Calculated properties

TASK on r2SCAN geometries predicts that SiGe:In (F-43m, N_In = 8.7×10²⁰ cm⁻³, 3.7% of Ge sites) (ordered alloy supercell, periodic charge-neutral doping, pristine r2SCAN lattice constants, SOC not included) (remark: not checked against measurements) has a change in energy with doping of the lowest level arising from valence band edge splitting of -0.679 eV, a spectral weight of the lowest sublevel of the split valence band edge of 15 %, a doping-induced shift of the second-lowest sublevel of the split valence band edge of 0.246 eV and a spectral weight w of the second-lowest-lying state split from the VB edge of 84 %.

r2SCAN gives 3C-SiC (F-43m) with Al on 3.7% of the C sites (1.8×10²¹ cm⁻³) (periodic array of neutral dopants, at the undoped r2SCAN lattice, no spin-orbit coupling) (remark: not checked against measurements; the valence band edge is ill-defined) a majority-spin VB edge shift (doped − undoped), lowest split level of -0.251 eV, a spectral weight w of the lowest-lying sublevel of the majority-spin valence-band edge of 76 %, a dopant-induced shift ΔE of the second-lowest sublevel of the majority-spin valence-band edge of 1.541 eV and a share of the valence-band-edge spectral weight in its second-lowest split component (majority spin) of 17 %.

TASK on r2SCAN geometries predicts that GaN (P63mc) with Zn on 2.78% of the Ga sites (1.2×10²¹ cm⁻³) (periodic array of neutral dopants, at the undoped r2SCAN lattice, no spin-orbit coupling) (remark: not checked against measurements) has a change in energy with doping of the lowest level arising from valence band edge splitting of -0.314 eV, a spectral weight of the lowest sublevel of the split valence band edge of 18 %, a doping-induced shift of the second-lowest sublevel of the split valence band edge of 0.159 eV and a spectral weight w of the second-lowest-lying state split from the VB edge of 81 %.

LAK on r2SCAN geometries predicts that 3C-SiC (F-43m) with Al on 0.926% of the Si sites (4.5×10²⁰ cm⁻³) (periodic array of neutral dopants, at the undoped r2SCAN lattice, no spin-orbit coupling) (remark: not checked against measurements) has a change in energy with doping of the lowest level arising from valence band edge splitting of -0.240 eV, a spectral weight of the lowest sublevel of the split valence band edge of 8 %, a doping-induced shift of the second-lowest sublevel of the split valence band edge of 0.050 eV and a spectral weight w of the second-lowest-lying state split from the VB edge of 91 %.

TASK on r2SCAN geometries gives diamond (Fd-3m) with N on 1.56% of the C sites (2.8×10²¹ cm⁻³) (periodic array of neutral dopants, at the undoped r2SCAN lattice, site symmetry 3m, no spin-orbit coupling) (remark: not checked against measurements) an energy of the lowest minority-spin VBM-derived level relative to the undoped VBM of -0.100 eV, a minority-spin spectral weight carried by the lowest level arising from the splitting of the valence band maximum (VBM) of 66 %, a ΔE on doping, 2nd-lowest split VBM level (minority spin) of 0.159 eV and a spectral weight of the next-to-lowest minority-spin level formed by the splitting of the top of the valence band of 30 %.

TASK on r2SCAN geometries predicts that 3C-SiC (F-43m) with In on 6.25% of the C sites (3.0×10²¹ cm⁻³) (periodic array of neutral dopants, at the undoped r2SCAN lattice, no spin-orbit coupling) (remark: not checked against measurements; the valence band edge is ill-defined) has a change in energy with doping of the lowest level arising from valence band edge splitting of -0.574 eV, a spectral weight of the lowest sublevel of the split valence band edge of 67 %, a doping-induced shift of the second-lowest sublevel of the split valence band edge of 2.070 eV and a spectral weight w of the second-lowest-lying state split from the VB edge of 24 %.